Calculated properties

SrLaAgSe3 in Cmcm was studied in HSE06, where its calculated electronic band gap equals 2.31 eV.